First-principles data

crystal, case, method, remark, result
"In-Ga-Zn oxide (amorphous, 1:4:1 metal atomic ratio)", "O atom (bonded to 1 In, 1 Ga and 1 Zn; 3.74 Å from the defect) at an O vacancy holding one H (charge +1; as H on metal; the missing O was bonded to 3 Ga; nearest metals Ga at 1.7 Å, Ga at 1.9 Å, Ga at 2.4 Å, Ga at 3.6 Å and Ga at 3.8 Å)", LAK on r2SCAN geometries, such values missed their lab check; a learned potential made the glass, electric quadrupole coupling constant C_Q of the O-17 nucleus -4.01 MHz
amorphous In-Ga oxide (In:Ga = 2:1), "O atom (bonded to 4 In at 2.12 to 2.38 Å), defect-free, quenched sample 3", r2SCAN, such values missed their lab check; a learned potential made the glass, electric quadrupole coupling constant C_Q of the O-17 nucleus 2.02 MHz; electric-field-gradient (EFG) asymmetry η 0.57
amorphous In-Ga-Zn oxide (In:Ga:Zn = 5:1:6), "O atom (bonded to 1 Ga and 3 Zn; 2.97 Å from the defect) at an O vacancy (charge +2; the missing O was bonded to 2 In and 1 Ga; nearest metals Ga at 1.8 Å, In at 2.4 Å, In at 2.6 Å, Zn at 3.2 Å and In at 3.5 Å)", r2SCAN, "such values missed their lab check; a learned potential made the glass; the sign means little, as η is near 1", electric quadrupole coupling constant C_Q of the O-17 nucleus 2.70 MHz; electric-field-gradient (EFG) asymmetry η 0.98
amorphous In-Ga-Zn oxide (In:Ga:Zn = 3:1:1), "O atom (bonded to 4 In; 2.92 Å from the defect) at interstitial H (charge +1; as a hydroxyl; nearest metals In at 2.5 Å, Ga at 2.6 Å, Zn at 2.6 Å, In at 2.6 Å and In at 2.7 Å)", LAK on r2SCAN geometries, such values missed their lab check; a learned potential made the glass, electric quadrupole coupling constant C_Q of the O-17 nucleus 2.12 MHz
amorphous In-Zn oxide (In:Zn = 1:3), "O atom (bonded to 1 In and 3 Zn; 2.87 Å from the defect) at interstitial H (charge -1; as H on metal; nearest metals Zn at 1.6 Å, Zn at 1.9 Å, In at 2.2 Å, Zn at 3.0 Å and Zn at 3.1 Å)", HSE06 on r2SCAN geometries, such values missed their lab check; a learned potential made the glass; usually not the lowest form at this charge, electric quadrupole coupling constant C_Q of the O-17 nucleus 1.19 MHz
amorphous In-Zn mixed oxide with a molar In-to-Zn ratio of 1:5, "O atom (bonded to 4 Zn; 3.36 Å from the defect) at an O vacancy (charge 0; the missing O was bonded to 4 Zn; nearest metals Zn at 1.6 Å, Zn at 1.7 Å, Zn at 1.8 Å, Zn at 2.0 Å and Zn at 3.4 Å)", LAK on r2SCAN geometries, such values missed their lab check; a learned potential made the glass, electric quadrupole coupling constant C_Q of the O-17 nucleus -1.44 MHz
amorphous In-Ga-Zn oxide (In:Ga:Zn = 3:2:1), "O atom (bonded to 1 In and 2 Ga; 3.44 Å from the defect) at interstitial H (charge +1; as a hydroxyl; nearest metals In at 2.5 Å, Zn at 2.5 Å, Zn at 2.8 Å, In at 2.9 Å and In at 3.0 Å)", HSE06 on r2SCAN geometries, such values missed their lab check; a learned potential made the glass, electric quadrupole coupling constant C_Q of the O-17 nucleus 5.70 MHz
amorphous In-Ga mixed oxide with a molar In-to-Ga ratio of 1:2, "O atom (bonded to 2 In and 1 Ga; 3.87 Å from the defect) at interstitial H (charge +1; as a hydroxyl; nearest metals Ga at 2.2 Å, Ga at 2.4 Å, Ga at 2.7 Å, Ga at 2.7 Å and Ga at 2.8 Å)", LAK on r2SCAN geometries, such values missed their lab check; a learned potential made the glass; includes a lasting rearrangement of the glass, electric quadrupole coupling constant C_Q of the O-17 nucleus 3.32 MHz
"In-Ga-Zn oxide (amorphous, 2:3:1 metal atomic ratio)", "O atom (bonded to 2 In and 1 Ga; to 3 In and 1 Ga without the defect; 2.07 Å from the defect) at an O vacancy (charge +2; the missing O was bonded to 3 In and 1 Ga; nearest metals In at 2.4 Å, In at 2.4 Å, In at 2.5 Å, Ga at 2.6 Å and Ga at 2.6 Å)", HSE06 on r2SCAN geometries, such values missed their lab check; a learned potential made the glass; includes a lasting rearrangement of the glass, electric quadrupole coupling constant C_Q of the O-17 nucleus 5.35 MHz
amorphous Ga-Zn oxide (Ga:Zn = 1:2), "O atom (bonded to 1 Ga and 3 Zn; 2.87 Å from the defect) at interstitial H (charge -1; as a hydroxyl; nearest metals Ga at 2.3 Å, Zn at 2.4 Å, Zn at 2.6 Å, Zn at 2.7 Å and Zn at 3.0 Å)", r2SCAN, "such values missed their lab check; a learned potential made the glass; metals trap two of the electrons, and in HSE06 such forms are almost never as stable as charge +1; includes a lasting rearrangement of the glass", electric quadrupole coupling constant C_Q of the O-17 nucleus -3.13 MHz; electric-field-gradient (EFG) asymmetry η 0.10
"In-Ga-Zn oxide (amorphous, 1:3:6 metal atomic ratio)", "O atom (bonded to 1 Ga and 3 Zn at 1.84 to 2.14 Å), non-defective cell, melt-quench realization 7", r2SCAN, such values missed their lab check; a learned potential made the glass, electric quadrupole coupling constant C_Q of the O-17 nucleus -2.26 MHz; electric-field-gradient (EFG) asymmetry η 0.68
amorphous In-Zn mixed oxide with a molar In-to-Zn ratio of 2:1, "O atom (bonded to 4 In; 2.90 Å from the defect) at an O vacancy holding one H (charge +1; as H on metal; the missing O was bonded to 3 In; nearest metals In at 2.0 Å, In at 2.3 Å, In at 3.4 Å, In at 3.6 Å and In at 3.8 Å)", LAK on r2SCAN geometries, such values missed their lab check; a learned potential made the glass, electric quadrupole coupling constant C_Q of the O-17 nucleus 2.73 MHz
amorphous In-Ga mixed oxide with a molar In-to-Ga ratio of 1:5, "O atom (bonded to 1 In and 2 Ga; 1.62 Å from the defect) at interstitial H (charge -1; as a hydroxyl; nearest metals Ga at 2.2 Å, Ga at 2.4 Å, In at 2.7 Å, In at 3.0 Å and Ga at 3.2 Å)", r2SCAN, "such values missed their lab check; a learned potential made the glass; metals trap two of the electrons, and in HSE06 such forms are almost never as stable as charge +1; includes a lasting rearrangement of the glass", electric quadrupole coupling constant C_Q of the O-17 nucleus 3.57 MHz; electric-field-gradient (EFG) asymmetry η 0.58
a-In₂O₃, "O atom (bonded to 3 In; 2.80 Å from the defect) at an O vacancy holding two H (charge +2; as one H on metal and a hydroxyl; the missing O was bonded to 3 In; nearest metals In at 2.2 Å, In at 2.3 Å, In at 2.4 Å, In at 3.2 Å and In at 3.2 Å)", r2SCAN, such values missed their lab check; a learned potential made the glass, electric quadrupole coupling constant C_Q of the O-17 nucleus 6.08 MHz; electric-field-gradient (EFG) asymmetry η 0.33
"In-Ga-Zn oxide (amorphous, 3:1:2 metal atomic ratio)", "O atom (bonded to 3 In and 1 Zn; 3.67 Å from the defect) at interstitial H (charge +1; as a hydroxyl; nearest metals In at 2.4 Å, In at 2.4 Å, Ga at 2.4 Å, Zn at 2.6 Å and Zn at 3.2 Å)", r2SCAN, such values missed their lab check; a learned potential made the glass, electric quadrupole coupling constant C_Q of the O-17 nucleus -2.11 MHz; electric-field-gradient (EFG) asymmetry η 0.77
amorphous Ga-Zn mixed oxide with a molar Ga-to-Zn ratio of 2:1, "O atom (bonded to 2 Ga and 1 Zn at 1.84 to 2.10 Å) (the higher in coupling of 2 such), non-defective cell, melt-quench realization 6", HSE06 on r2SCAN geometries, such values missed their lab check; a learned potential made the glass, electric quadrupole coupling constant C_Q of the O-17 nucleus 4.50 MHz